Simulation summary

rhombohedral V3Fe5CuGe [R3m, No. 160] by DFT-r2SCAN => bulk modulus B 140 GPa
cubic HfO2 [Pa-3, No. 205] by DFT-r2SCAN => D_calc 10.18 g/cc, ΔE vs. competing phases 151 meV per atom, cohesive energy (E_coh) 7.67 eV/atom; vs observed: HfO2 (phase not stated): cohesive energy = 7.815 eV per atom (heats of formation); HfO2 (tetragonal, P42/nmc): density = 10 g/cm³
rhombohedral LiAuGe2Cl6 [R-3, No. 148] by DFT-r2SCAN => formation energy per atom -1.05 eV/atom
MgZnSiO4 [Pnma], temperature: 300 by DFT-r2SCAN => lattice contribution to the c-axis thermal conductivity at room temperature from Boltzmann transport theory at the r2SCAN level 5.44 W/mK
monoclinic Li2LuCu2Te4 [C2/m, No. 12] by r2SCAN+D4 => D_calc 6.34 g/cc, ΔE vs. competing phases 24 meV per atom, N(EF) 0.29 per eV per atom
hexagonal BiHf4S3 [P-6m2, No. 187] by DFT-r2SCAN => bulk modulus B 139 GPa
orthorhombic Th3SnO8 [Pca21, No. 29], wavelength: 248, thickness: 2000, diameter: 80, bias: 5, gap: HSE06, bands: semilocal by AMSET (on r2SCAN's bands) => electron drift mobility in the photodiode 63.7 cm²/Vs, mobility μp of holes in the photodiode material 3.7 cm²/Vs
Y4PtS2 [Cmcm] by r2SCAN, for the best-conducting or the mean polarisation (remark: above a zero of ε1 at 2.14 eV that is too damped to count) => lowest plasmon energy (best-conducting or mean polarization) 13.05 eV